DFT results

* V₅CoO₁₂ (space group P1, no. 1): r2SCAN+U shifted to the HSE06 gap calculated offset of the absorption onset above the band gap 0.14 eV, direct absorption edge (α = 10 μm⁻¹) 1.12 eV, direct-transition absorption coefficient α(589 nm) 15 per μm, theoretical maximum power conversion efficiency of a 0.5 μm thick solar cell from direct absorption 25.0 %
* Mn₃SbP₄O₁₆ (space group Pm, no. 6): r2SCAN+U shifted to the HSE06 gap calculated offset of the absorption onset above the band gap 0.16 eV, direct absorption edge (α = 10 μm⁻¹) 1.47 eV, direct-transition absorption coefficient α(589 nm) 1.0 per μm, theoretical maximum power conversion efficiency of a 0.5 μm thick solar cell from direct absorption 25.2 %
* K3SnSe3 (space group P21/c): r2SCAN+rVV10 shifted to the HSE06 gap calculated offset of the absorption onset above the band gap 0.01 eV, direct absorption edge (α = 10 μm⁻¹) 2.78 eV, direct-transition absorption coefficient α(589 nm) 0.00 per μm, theoretical maximum power conversion efficiency of a 0.5 μm thick solar cell from direct absorption 10.6 %
* U₂CaBa₃S₉ (space group P3̄m1, no. 164): r2SCAN+rVV10 shifted to the HSE06 gap calculated offset of the absorption onset above the band gap 0.23 eV, direct absorption edge (α = 10 μm⁻¹) 2.49 eV, direct-transition absorption coefficient α(589 nm) 0.00 per μm, theoretical maximum power conversion efficiency of a 0.5 μm thick solar cell from direct absorption 14.3 %
* LiAsSe₂ (space group P1, no. 1): r2SCAN shifted to the HSE06 gap calculated offset of the absorption onset above the band gap 0.12 eV, direct absorption edge (α = 10 μm⁻¹) 2.12 eV, direct-transition absorption coefficient α(589 nm) 9.7 per μm, theoretical maximum power conversion efficiency of a 0.5 μm thick solar cell from direct absorption 28.3 %
* NaSe₂ (space group I4̄2d, no. 122): r2SCAN+rVV10 shifted to the HSE06 gap calculated offset of the absorption onset above the band gap 0.06 eV, direct absorption edge (α = 10 μm⁻¹) 2.23 eV, direct-transition absorption coefficient α(589 nm) 0.28 per μm, theoretical maximum power conversion efficiency of a 0.5 μm thick solar cell from direct absorption 19.5 %
* Ba₃As₂P (space group P6̄2m, no. 189): r2SCAN+rVV10 shifted to the HSE06 gap calculated offset of the absorption onset above the band gap 0.72 eV, direct absorption edge (α = 10 μm⁻¹) 1.84 eV, direct-transition absorption coefficient α(589 nm) 17 per μm, theoretical maximum power conversion efficiency of a 0.5 μm thick solar cell from direct absorption 16.8 %
* SbTeAt (space group P3m1, no. 156): r2SCAN+rVV10 shifted to the HSE06 gap calculated offset of the absorption onset above the band gap 0.04 eV, direct absorption edge (α = 10 μm⁻¹) 1.43 eV, direct-transition absorption coefficient α(589 nm) 41 per μm, theoretical maximum power conversion efficiency of a 0.5 μm thick solar cell from direct absorption 29.9 %